tetragonal Lu2Ta5V3Fe20 in I-4m2 / GGA-PBEsol / K0: 148 GPa
LuFe2CrO6 in R3 / r²SCAN / K0: 191 GPa
TlCd3O(OH)4F3 in P1 / r2SCAN+rVV10 / K0: 95 GPa
tetragonal BaGeSb2 in I-42d / r²SCAN / K0: 32 GPa
monoclinic Ag6Au2Te3S in C2 / r2SCAN+rVV10 / K0: 57 GPa
tetragonal Fe4Co3Al in P4/mbm / r²SCAN / K0: 184 GPa
σ-Ni2P2O7 in P21/c / r2SCAN+U / K0: 137 GPa
trigonal SiB2O5 in P3121, nonmagnetic calculation / r2SCAN+rVV10 / K0: 40 GPa